{"compound": "α-cristobalite SiO2(101) with 4.9 single silanols per nm²", "system": "band of the Si-Cl stretch of Cl bonded to Si (one mode per cell) at the reacting site after the step O-SiMe3* + SiH2Cl2 → O-SiH2Cl* + SiMe3Cl (earlier: SiMe3(NMe2) binds at O-H and loses NMe2 as HNMe2), 1.6 nm² cell", "method": "r2SCAN+rVV10", "remark": "not checked against measurements; the product may have lower forms", "infrared band strength per cell for out-of-plane polarisation [km/mol]": 4.3}
{"compound": "clean (2 × 1) Si(001) surface", "system": "band of the antisymmetric deformation of SnH3 bonded to Ge (2 modes per cell) at the reacting site after the step SnH4(g) → SnH3* + H* (at neighbouring atoms of two dimers in one row (bare Ge and bare Ge)), simulation cell of 2.4 nm²", "method": "r2SCAN+rVV10", "remark": "not checked against measurements; the product may have lower forms", "infrared band strength per cell for out-of-plane polarisation [km/mol]": 2.8}